Calculated properties

We ran DFT-r2SCAN on Ca2Cu3Zn (Fmmm) and found that its interband ε2 at 3 eV is 6.4 and its interband ε2 at 5 eV is 2.9.

When Ag3ZnIn2 (C2/c) is calculated with DFT-r2SCAN, the spectral width of the hyperbolic regime is 0.00 eV and the ⟨ε2^inter⟩ (800–2500 nm) is 56.

We ran DFT-r2SCAN on Pt2RhSi (C2/m) and found that its interband ε2 at 3 eV is 17 and its interband ε2 at 5 eV is 8.4.

We ran DFT-r2SCAN on Ca8Rh3Pd2 (Cmmm) and found that its interband ε2 at 3 eV is 6.5 and its interband ε2 at 5 eV is 4.3.

When SrPdAs (P-6m2) is calculated with DFT-r2SCAN, the average QTAIM atomic volume of Sr is 19.1 Å^3, the average QTAIM atomic volume of Pd is 24.7 Å^3 and the average QTAIM atomic volume of As is 27.3 Å^3.

We ran DFT-r2SCAN on Mg2RhO2(BO3) (Pbam) and found that its me* is 1.20 m0.

We ran r2SCAN+U on CaMnRuO6 (P312) and found that its spectral width of the hyperbolic regime is 0.00 eV and its ⟨ε2^inter⟩ (800–2500 nm) is 3.1.

We ran r2SCAN+rVV10 on BaYS2 (R-3m) and found that its λ_dip (reflectance) is 530 nm and its dip reflectance is 2 %.

We ran r2SCAN+rVV10 on FrH2Cl3 (C2/c) and found that its energy separation ΔE to the next valence band is 0.09 eV.

When Y5Ru2 (C2/c) is calculated with DFT-r2SCAN, the C44 is 37.0 GPa, the C55 is 34.8 GPa, the C66 is 19.6 GPa, the C15 is 0.9 GPa, the C25 is -4.8 GPa and the C35 is -0.7 GPa.

When Ba4BiSbO (Cmcm) is calculated with DFT-r2SCAN, the bandgap (r2SCAN, SOC not included) is 0.90 eV.

We ran DFT-r2SCAN on TiNbP (Pnma) (remark: metallic, and in good metals electrons carry most of the heat) and found that its carrier thermal conductivity at 300 K according to the Wiedemann–Franz law is 21 W m⁻¹ K⁻¹, its K/G is 1.62, its speed of sound (longitudinal) is 7.44 km/s, its shear-wave speed cs is 4.33 km/s, its average sound velocity is 4.81 km/s, its TD is 580 K and its κL,min is 1.5 W m⁻¹ K⁻¹.

When RbFe(HPO3)2 (P6_3mc) is calculated with r2SCAN+U, the cell volume per atom is 13.2 Å³ per atom.

When Ta2Se3S (P-6m2) is calculated with r2SCAN+rVV10, the ωp is 2.01 eV, the square root of the mean-square Fermi velocity is 2.80 ×10⁵ m/s, the ρ0λ product is 37.0 ×10⁻¹⁶ Ω m², the lowest plasma frequency ωp is 1.08 eV, the ħω_p (max) is 2.34 eV and the figure of merit ρλ along the optimal transport axis is 27.8 ×10⁻¹⁶ Ω m².

When YAlGe (Cmcm) is calculated with DFT-r2SCAN, the average Y Bader charge is 1.56 e, the average Al Bader charge is 0.55 e and the average Ge Bader charge is -2.11 e.

We ran DFT-r2SCAN on VMo2Cr (Fm-3m) and found that its interband ε2 at 0.5 eV is 59, its interband ε2 at 0.75 eV is 45, its interband ε2 at 1 eV is 48, its interband ε2 at 1.25 eV is 40, its interband ε2 at 1.5 eV is 33 and its interband ε2 at 2 eV is 33.

When Ti6Ga2C (P4/mmm) is calculated with DFT-r2SCAN, the real part of the dielectric function at 633 nm is 7.8 and the Im(ε) at 633 nm is 21.

We ran DFT-r2SCAN on Hf6NbIn5 (Cmmm) and found that its density of states at the Fermi level is 0.56 per eV per atom.

When Cs4NpBr7 (C2/m) is calculated with r2SCAN+U, the magnitude of the Np spin magnetic moment with spin-orbit coupling is 3.63 Bohr magnetons and the total spin magnetization with SOC is 3.88 μB per formula unit.

When Ni21Zn2B20 (I4/mmm) is calculated with DFT-r2SCAN, the real part of the dielectric function at 633 nm is 5.9 and the Im(ε) at 633 nm is 14.

We ran DFT-r2SCAN on Ru5CuSi4 (P4/mmm) and found that its C11 is 461 GPa, its C12 is 159 GPa, its C13 is 165 GPa, its C33 is 409 GPa, its C44 is 74.6 GPa and its C66 is 97.2 GPa.

We ran DFT-r2SCAN on SrCu2As2 (P4/nmm) and found that its C11 is 124 GPa, its C12 is 56.0 GPa, its C13 is 64.9 GPa, its C33 is 125 GPa, its C44 is 52.8 GPa and its C66 is 31.9 GPa.

When Ni2Pt4Cu3 (C2/m) is calculated with DFT-r2SCAN, the per-atom electron population of the occupied Ni(3d) states is 8.7, the nickel 3d band centre (filled states only, Fermi level at zero) is -2.08 eV, the per-atom electron population of the occupied Pt(5d) states is 9.1, the platinum 5d band centre (filled states only, Fermi level at zero) is -3.47 eV, the per-atom electron population of the occupied Cu(3d) states is 9.7 and the copper 3d band centre (filled states only, Fermi level at zero) is -2.58 eV.

We ran DFT-r2SCAN on ThGa2 (P6/mmm) and found that its ωp is 2.87 eV, its square root of the mean-square Fermi velocity is 6.02 ×10⁵ m/s, its ρ0λ product is 36.8 ×10⁻¹⁶ Ω m², its lowest plasma frequency ωp is 2.59 eV, its ħω_p (max) is 2.99 eV and its figure of merit ρλ along the optimal transport axis is 34.0 ×10⁻¹⁶ Ω m².

When Co3PtAl4 (P4/mmm) is calculated with DFT-r2SCAN, the reflectance at a wavelength of 450 nm is 41 %, the reflectance at a wavelength of 550 nm is 43 %, the reflectance at a wavelength of 633 nm is 49 % and the reflectance at a wavelength of 650 nm is 50 %.

When HfTa3Ga2 (Fmm2) is calculated with DFT-r2SCAN, the bulk modulus is 183 GPa.

When Rb3Sc3PaTe8 (R-3m) is calculated with r2SCAN+rVV10, the net magnetization is 0.021 T.

We ran r2SCAN+U on Tl3Cu2CrF9 (C2/m) and found that its Cu magnetic moment is 0.42 Bohr magnetons and its Cr magnetic moment is 2.41 Bohr magnetons.

When Ba2NbN3 (Cmce) is calculated with DFT-r2SCAN, the density is 5.59 g/cc.

We ran r2SCAN+rVV10 on Rb4H2ClF (P2/m) and found that its electric field gradient Vzz at Cl is 0.65 ×10²¹ V/m², its electric field gradient asymmetry η at the chlorine nucleus is 0.11, its magnitude of CQ(Cl) is 1.28 MHz, its maximum chlorine nuclear quadrupole resonance (NQR) frequency is 0.640 MHz, its electric field gradient Vzz at F is -0.33 ×10²¹ V/m² and its electric field gradient asymmetry η at the fluorine nucleus is 0.25.

When Y10Al3Bi3 (P-62m) is calculated with DFT-r2SCAN, the elastic shear modulus is 42.5 GPa, the modulus of elasticity is 103 GPa, the Poisson ratio (ν) is 0.22, the density is 5.83 g/cc, the bulk modulus under hydrostatic loading is 60.2 GPa and the AU is 0.05.

When Sr2Pt4CuSn3 (P-4m2) is calculated with DFT-r2SCAN, the electric field gradient Vzz at Sr is 0.90 ×10²¹ V/m², the electric field gradient asymmetry η at the strontium nucleus is 0.84, the magnitude of CQ(Sr) is 6.61 MHz, the maximum strontium nuclear quadrupole resonance (NQR) frequency is 1.04 MHz, the electric field gradient Vzz at Cu is 0.79 ×10²¹ V/m² and the electric field gradient asymmetry η at the copper nucleus is 0.00.